{"compound": "reaction Ru(Me-amd)2(CO)2* → Ru(Me-amd)2(CO)* + CO* on Ru(0001) precovered with 5.0 H per nm²", "system": "1.59 nm² cell, Me-amd: N,N'-dimethylacetamidinate", "method": "r²SCAN+rVV10//rev-vdW-DF2", "remark": "the same calculation in rev-vdW-DF2 missed its lab check on clean surfaces' barriers; the search may have missed a lower arrangement of the layer", "transition-state energy relative to the adsorbed reactant [eV]": 0.69, "apparent activation energy relative to the gas-phase reactant [eV]": -3.59, "change in apparent activation energy relative to the clean surface, both measured from the gas phase [eV]": 0.23}
{"compound": "isolated neutral Ne–V atom pair", "system": "lowest state found, referenced to the free atoms", "method": "scalar-relativistic PBE0", "remark": "not checked against measurements", "pair interaction energy at an interatomic distance of 0.4 Å [eV]": 1000.8, "pair interaction energy at an interatomic distance of 0.45 Å [eV]": 712.5, "pair interaction energy at an interatomic distance of 0.5 Å [eV]": 511.2, "pair interaction energy at an interatomic distance of 0.6 Å [eV]": 278.0, "pair interaction energy at an interatomic distance of 0.7 Å [eV]": 164.1, "pair interaction energy at an interatomic distance of 0.8 Å [eV]": 104.2}
{"compound": "BCl3 on the (101) surface of α-cristobalite SiO2 carrying 4.9 F atoms per nm²", "system": "associative (non-dissociative) adsorption at 0.61 nm⁻²", "method": "r²SCAN+rVV10", "surface deformation energy [eV]": 0.00, "adsorbate distortion energy [eV]": 0.00, "interaction energy of the deformed adsorbate and surface [eV]": -0.35, "change in nonlocal dispersion energy on adsorption [eV]": -0.22, "change in zero-point energy upon adsorption [eV]": 0.01, "maximum harmonic frequency of the adsorbate [1/cm]": 962}
{"compound": "clean TiN(100)", "system": "surface Ti atom (bonded to 5 N, and to F of the adsorbate; 0.1 Å below the adsorbate-free surface's top heavy atom) beside reacted hexafluoroacetylacetone (enol) (split into C5H2F5O2 (on Ti) and F (on Ti)), θ = 0.86 nm⁻²", "method": "r²SCAN ΔSCF on r²SCAN+rVV10 geometries", "remark": "its lab check passed, but had no case like this; other products may be lower", "Ti 2p3/2 chemical shift referenced to the substrate's own Ti 2p3/2 line [eV]": 0.14, "Ti 2p3/2 CLS in the initial-state approximation, relative to the substrate peak [eV]": 0.22, "Ti 2p3/2 XPS shift due to final-state effects, measured from the substrate's own peak [eV]": -0.08}
{"compound": "isolated neutral Mg–Rh atom pair", "system": "lowest electronic state found, unrestricted calculation", "method": "scalar-relativistic r²SCAN", "spin-squared expectation value ⟨S²⟩ at 0.5 Å": 0.76, "spin-squared expectation value ⟨S²⟩ at 0.6 Å": 1.26, "spin-squared expectation value ⟨S²⟩ at 0.7 Å": 3.78, "spin-squared expectation value ⟨S²⟩ at 0.8 Å": 0.76, "spin-squared expectation value ⟨S²⟩ at 0.9 Å": 0.77, "spin-squared expectation value ⟨S²⟩ at 1 Å": 0.76}
{"compound": "an isolated pair of neutral Pt atoms", "system": "lowest electronic state found, classical scattering by the repulsive part of the potential, by centre-of-mass energy", "method": "scalar-relativistic Hartree-Fock", "remark": "not checked against measurements", "σm at 100 eV [Å²]": 5.64, "σm at 300 eV [Å²]": 3.77, "σm at 1000 eV [Å²]": 2.27, "σm at 3000 eV [Å²]": 1.34}
{"compound": "dissociative electron attachment to gas-phase TaCl4(NSi2H6) forming NSi2H6⁻ and TaCl4", "method": "B2GP-PLYP-D3(BJ)//ωB97X-D3(BJ)", "remark": "not checked against measurements", "thermochemical onset at 0 K [eV]": 1.29}
{"compound": "amorphous In-Ga-O with In:Ga = 3:1", "system": "O atom (bonded to 1 In and 2 Ga; 2.84 Å from the defect) at an O vacancy holding one H (charge +1; as H on metal; the missing O was bonded to 3 In and 1 Ga; nearest metals Ga at 1.7 Å, In at 2.2 Å, In at 2.5 Å, Ga at 3.3 Å and In at 3.4 Å)", "method": "LAK on r²SCAN geometries", "remark": "such values missed their lab check; a learned potential made the glass", "¹⁷O NMR quadrupolar coupling parameter C_Q [MHz]": 5.14}
{"compound": "clean GaN(10-10)", "system": "surface Ga atom (bonded to 3 N, and to N of the adsorbate; 0.1 Å below the adsorbate-free surface's top heavy atom) beside reacted SiMe3(NMe2) (split into C4H12NSi (on Ga and N) and CH3 (on Ga)), θ = 1.01 nm⁻²", "method": "r²SCAN+rVV10", "remark": "other products may be lower", "smallest bonded Ga–N distance [Å]": 1.84, "longest Ga–N bond length [Å]": 1.93, "d(Ga–N_ads) [Å]": 2.07}
{"compound": "CH3CH(CH2)CH3* on Al/Co-terminated CoAl(110)", "method": "RPBE//rev-vdW-DF2", "remark": "the same calculation in rev-vdW-DF2 missed its lab check", "ΔE_form (ref. CH4(g) and H2(g)) [eV]": 3.37}
{"compound": "oxygen vacancy in amorphous In–Ga–O (In:Ga = 1:1)", "system": "N = 180 atoms, sample 2", "method": "HISS + transition-state theory with r²SCAN prefactors", "remark": "a learned potential made the glass; not checked against measurements; corrected for the glass's own relaxation", "lg(D / cm² s⁻¹) at 100 °C for q = +2": -19.8, "lg(D / cm² s⁻¹) at 200 °C for q = +2": -15.8, "lg(D / cm² s⁻¹) at 300 °C for q = +2": -13.2, "lg(D / cm² s⁻¹) at 400 °C for q = +2": -11.4}
{"compound": "ZnInGaO4 (IGZO)", "space_group": "R3m", "system": "gold replacing indium, ordered cell, defect charge +2, defect density 1e20 cm⁻³, scattering by free carriers not included", "method": "r²SCAN + T-matrix and Boltzmann transport", "remark": "this method missed its lab check on dopants that give free carriers; the defect's scattering is probably a little low; the change in the bonds probably reaches beyond the atoms calculated; the real, disordered material conducts heat much less well", "mode-averaged phonon-defect scattering rate at ν = 0.5 THz [ns⁻¹]": 0.032, "mode-averaged phonon-defect scattering rate at ν = 1 THz [ns⁻¹]": 0.44, "mode-averaged phonon-defect scattering rate at ν = 1.5 THz [ns⁻¹]": 2.3, "mode-averaged phonon-defect scattering rate at ν = 2 THz [ns⁻¹]": 11, "mode-averaged phonon-defect scattering rate at ν = 3 THz [ns⁻¹]": 54, "mode-averaged phonon-defect scattering rate at ν = 4 THz [ns⁻¹]": 77}
{"compound": "amorphous In-Ga-Zn-O (In:Ga:Zn = 5:1:3)", "system": "O atom (neighbours Zn at 1.89 Å (which has 3 O), In at 2.18 Å (5 O), In at 2.27 Å (5 O), In at 2.27 Å (5 O); 2.61 Å from the defect) at an O vacancy (charge +2; the missing O was bonded to 2 In and 2 Zn; nearest metals Zn at 2.3 Å, In at 2.6 Å, Zn at 2.8 Å, In at 2.8 Å and Ga at 3.1 Å)", "method": "r²SCAN ΔSCF", "remark": "not checked against measurements; a learned potential made the glass; includes a lasting rearrangement of the glass; without the cell's charged background, about 0.2 eV higher per unit of positive charge", "O 1s binding energy relative to the average for oxygen in the defect-free film [eV]": 1.04}
{"compound": "OH-terminated amorphous TiO2 (4.1 OH nm⁻²)", "system": "reaction O-H* + MoCp2H2 → O-MoH(C5H5)2* + H2 (MoCp2H2 = bis(cyclopentadienyl)dihydridomolybdenum), simulation cell cross-section 1.46 nm²", "method": "optB88-vdW//r²SCAN+rVV10", "remark": "not checked against measurements; one patch of a glass that a learned potential made", "ΔEr for forming the adsorbed products from the non-interacting reactants [eV]": -0.83, "overall reaction energy, separated reactants to separated products [eV]": -0.75, "energy of desorption of the volatile product [eV]": 0.08}
{"compound": "polar orthorhombic (Pca21) Hf0.75Zr0.25O2 with La on 12.5% of the cation sites and compensating vacancies on 3.12% of the O sites", "system": "stress-free, one quasi-random Hf21Zr7La4O62 cell, single domain, axis 1 the long one and 3 along the polarization as counted from fluorite", "method": "PBEsol", "remark": "not checked against measurements", "elastic stiffness coefficient c11 (Voigt notation) [GPa]": 306, "elastic stiffness coefficient c22 (Voigt notation) [GPa]": 341, "elastic stiffness coefficient c33 (Voigt notation) [GPa]": 357, "elastic stiffness coefficient c23 (Voigt notation) [GPa]": 130, "elastic stiffness coefficient c13 (Voigt notation) [GPa]": 118, "elastic stiffness coefficient c12 (Voigt notation) [GPa]": 123}
{"compound": "aqueous cleavage of the Ga-O bond of [Ga(OH)3-OSi(OH)3]⁻ (a cluster model of a silicate of Ga) by HF with H3O⁺", "system": "with 3 extra waters treated explicitly, 1 mol L⁻¹ preassembled etchant, metal first coordinates the incoming group", "method": "ωB97M-V/SMD//B3LYP-D4", "remark": "this method missed its lab check; includes the metal's uptake of water; the metal may hold too few waters; forms with a further bridge, which can be much lower, were left out", "electronic energy change on forming the reactant complex from the isolated reactants [kJ mol⁻¹]": -125.2, "electronic energy change from the separated reactants to the first transition state (forming the Ga-F bond) [kJ mol⁻¹]": -101.2, "electronic energy ΔE of intermediate 1 (bond unbroken, new ligand other than H₂O on the metal centre) with respect to the free reactants [kJ mol⁻¹]": -150.3, "TS2 electronic energy (H transfer, vs. free reactants) [kJ mol⁻¹]": -115.7, "electronic energy of the second intermediate (bond intact, new non-water ligand on the metal) relative to separated reactants [kJ mol⁻¹]": -122.2, "ΔE(TS3, Ga–O cleavage) relative to isolated reactants [kJ mol⁻¹]": -114.0}
{"compound": "OSiO* -> SiO* + O* on γ-TiAl(110) with Al termination", "method": "r²SCAN+rVV10//rev-vdW-DF2", "remark": "not checked against measurements; the slab's lower magnetic state isn't used", "reaction energy for separately adsorbed reactants and products [eV]": -0.37}
{"compound": "diamond cubic elemental silicon", "system": "tin on a lattice site paired with fluorine at an interstitial site, charge -1, C3v symmetry, atom: the defect's F, with 1 Si as neighbours", "method": "r2SCAN", "on-site force constant along the stiffest axis (all other atoms fixed) [eV/Å²]": 7.75, "on-site force constant along the intermediate principal axis (all other atoms fixed) [eV/Å²]": 4.35, "self-force constant along the softest principal axis with the rest of the lattice frozen [eV/Å²]": 4.25}
{"compound": "amorphous Al2O3 film surface carrying 7.2 fluorine atoms per nm²", "system": "reaction Al(hfac)2* + F* → Al vacancy + AlF(hfac)2(g) at a top Al atom (originally bonded to 2 O and 2 F), 1.11 nm^2 surface supercell", "method": "HSE06-D3(BJ)//r²SCAN+rVV10", "remark": "not checked against measurements; a state may be metastable; crowded by its periodic images; one patch of a glass that a learned potential made; the surface is metastable, as it has a lower form", "etch product desorption energy [eV]": 2.71}
{"compound": "N2 adsorbed on the clean Rh(111) surface", "system": "associative (non-dissociative) adsorption at 1.01 nm⁻²", "method": "r²SCAN+rVV10", "shortest interfacial N-Rh bond, adsorbate N to substrate Rh [Å]": 1.92, "largest-magnitude change in N-N bond length on adsorption (signed) [Å]": 0.017}
{"compound": "Ba3Hf2O7 member of the Ruddlesden-Popper homologous series", "system": "(001) epilayer with 0% biaxial strain, sp. gr. I4/mmm", "method": "PBEsol", "remark": "not checked against measurements", "energy of the strained cell relative to the stress-free cell [meV per formula unit]": 0.0, "average biaxial stress (+ tensile, − compressive) [GPa]": 0.0}
{"compound": "Lu/Nb co-doped orthorhombic Pbcn HfO2 with 6.25% Lu and 6.25% Nb on the cation sites", "system": "σ = 0, single SQS configuration, Hf28Lu2Nb2O64", "method": "PBEsol", "remark": "not checked against measurements", "energy difference from the polar Pca2_1 phase, E − E(Pca2_1) [meV per formula unit]": 58.8}
{"compound": "Ir(111), with a quarter layer of O in fcc hollows (2×2)", "system": "N atom (bonded to 2 C and Zr, and to Ir of the surface; one of 2 alike) of intact adsorbed Zr(NMe2)4, coverage 0.98 per nm²", "method": "r²SCAN ΔSCF on r²SCAN+rVV10 geometries", "remark": "its lab check passed, but had no case like this", "binding energy of the N 1s photoemission line (zero at the Fermi level, calibrated using one measured line) [eV]": 397.70}
{"compound": "gas-phase dissociative ionization e⁻ + MoCl4(NEt2) → MoCl3(NEt2)⁺ + Cl + 2 e⁻", "method": "r²SCAN-D4//ωB97X-D3(BJ)", "remark": "not checked against measurements", "thermochemical onset at 0 K [eV]": 9.70}
{"compound": "cation-deficient rocksalt AlN with 12.5% Si and 4.17% compensating vacancies on the cation sublattice", "system": "σ = 0, single SQS configuration, Al40Si6N48", "method": "r²SCAN+rVV10", "remark": "not checked against measurements", "unit-cell dimension a [Å]": 4.013}
{"compound": "organosilicate glass (SiCOH) with one methyl group to three Si (modelled as Si30C10O55H30)", "system": "one NH3 molecule, at one cell's bottleneck, in a ring of 10 Si and 10 O atoms, centred 0.9 Å from the nearest atom of the undisturbed glass, closest contact H to O 2.10 Å, at the transition state", "method": "r²SCAN+rVV10", "remark": "the glass is a bond-switching model; a lower path may be missing", "net charge of the molecule from Bader analysis [e]": 0.02, "r_max (longest bond in the molecule) [Å]": 1.018, "largest atomic displacement u_max (glass atoms only) [Å]": 1.76, "strain energy of the glass network [eV]": 0.61}
{"compound": "gas-phase reaction SnMe3(OSiMe3) → SnMe3 + OSiMe3", "method": "ωB97M-V//PBE0-D3(BJ)", "remark": "not checked against measurements", "bond dissociation enthalpy, ΔH_298 [kJ mol⁻¹]": 421.6, "ΔG (298 K, 1 bar) [kJ mol⁻¹]": 368, "ΔG (500 K, 1 bar) [kJ mol⁻¹]": 330, "ΔG (700 K, 1 bar) [kJ mol⁻¹]": 291}
{"compound": "In on Sn's site in free-standing monolayer SnSe (puckered)", "method": "HSE06", "remark": "not checked against measurements", "formation energy of the neutral defect relative to solid In and α-Sn [eV]": 0.35}
{"compound": "gaseous GeOI2⁺", "system": "doublet, cation of: diiodooxogermanium", "method": "ωB97X-D3(BJ)", "distance between Ge and O [Å]": 1.743, "Ge–I interatomic distance (central atom to ligand) [Å]": 2.375, "∠I–Ge–I [°]": 131, "∠I–Ge–O [°]": 115}
{"compound": "AlN(0001) with 0.75 ML NH2 and 0.25 ML NH3 together capping every top Al atom", "system": "surface N atom (bonded to 2 H and Al, and to Hf of the adsorbate; donating 2 H bonds to N; 0.1 Å below the adsorbate-free surface's top heavy atom; one of 3 alike) beside intact adsorbed HfCl4, θ = 1.00 nm⁻²", "method": "r²SCAN ΔSCF on r²SCAN+rVV10 geometries", "remark": "its lab check passed, but had no case like this; the slab has an unscreened polarization field", "N 1s XPS shift due to final-state effects, measured from the substrate's own peak [eV]": 0.77}
{"compound": "Y-doped wurtzite Al0.67Sc0.33N with Y on 16.7% of cation sites", "system": "(0001) film, εxx = εyy = 0%, single SQS cell (Al24Sc16Y8N48)", "method": "LDA", "remark": "the same calculation in r2SCAN+rVV10 missed its lab check", "electromechanical coupling factor kt² [%]": 33.2}
{"compound": "Ti-doped Pbcn HfO2 (6.25 cat.% Ti)", "system": "polar-phase (001) in-plane lattice, ε∥ = -3%, this phase in its lowest-energy epitaxial orientation, single quasirandom Hf30Ti2O64 supercell", "method": "r2SCAN", "remark": "not checked against measurements", "energy relative to the polar orthorhombic Pca2_1 film [meV per formula unit]": -70.5}